Computed values

We ran r2SCAN meta-GGA on the (110) tantalum tetratelluride surface in P4/mcc (thickness t = 13.8 Å) (remark: doubtful: it includes the strain energy of another functional's geometry) and found that its specific surface energy is 0.19 J m-2. When the (110) Zr2OsCu surface in P4/mmm (thickness t = 6.9 Å) is calculated with DFT (PBE), the specific surface energy is 1.61 J m-2. We ran rev-vdW-DF2 on the (100) hafnium oxide surface in P42/nmc (thickness t = 14.4 Å) (remark: doubtful: it includes the strain energy of another functional's geometry) and found that its specific surface energy is 1.43 J m-2. When the (010) surface of marcasite-type OsP2 in Pnnm (8.8 Å film) is calculated with LAK (remark: doubtful: it includes the strain energy of another functional's geometry), the specific surface energy is 1.68 J m-2. We ran r2SCAN meta-GGA on the (11-20) Sn4PbS3Te2 surface in R3m (thickness t = 4.3 Å) (remark: doubtful: it includes the strain energy of another functional's geometry) and found that its specific surface energy is 0.12 J m-2. When the (110) thortveitite-type magnesium pyrophosphate surface (thickness t = 5.0 Å) is calculated with DFT (PBE) (remark: doubtful: it includes the strain energy of another functional's geometry), the specific surface energy is 0.51 J m-2. We ran DFT (PBE) on the (10-10) surface of TiPdGe in P-62m (3.8 Å film) and found that its specific surface energy is 1.61 J m-2. We ran DFT (PBEsol) on the (100) Ti3CN2 surface in C2/m (thickness t = 9.0 Å) and found that its specific surface energy is 3.57 J m-2. We ran DFT (PBEsol) on the (101) RbFe2As2 surface in I4/mmm (thickness t = 3.6 Å) and found that its specific surface energy is 0.97 J m-2. We ran DFT (PBEsol) on the (110) YScN2 surface in P4/mmm (thickness t = 7.1 Å) (remark: doubtful: it includes the strain energy of another functional's geometry) and found that its specific surface energy is 1.12 J m-2. When the (11-20) EuGe2-type calcium disilicide surface (thickness t = 3.9 Å) is calculated with MACE-MPA-0 (machine-learned potential), the specific surface energy is 0.77 J m-2. When the (001) surface of TaNb2 in Fmmm (21.1 Å film) is calculated with DFT (PBEsol) (remark: doubtful: it includes the strain energy of another functional's geometry), the specific surface energy is 2.27 J m-2. When the (100) surface of Mg2Cd2HgTeSe4 in C2 (9.7 Å film) is calculated with optB88-vdW (remark: doubtful: it includes the strain energy of another functional's geometry), the specific surface energy is 0.72 J m-2. We ran MACE-MPA-0 (machine-learned potential) on the (100) La4N2Se3 surface in Pnnm (thickness t = 7.2 Å) and found that its specific surface energy is 0.63 J m-2. We ran SevenNet-l3i5+D3(BJ) (machine-learned potential) on the (001) alpha-cristobalite silica surface (thickness t = 5.3 Å) and found that its specific surface energy is 2.13 J m-2. When SiO2 (amorphous) is measured, the mean surface energy is 0.27 J/m² (surface enthalpy). When the (0001) surface of D019 Ti3Sn in P63/mmc (4.7 Å film) is calculated with PW91 (remark: doubtful: it includes the strain energy of another functional's geometry), the specific surface energy is 1.46 J m-2.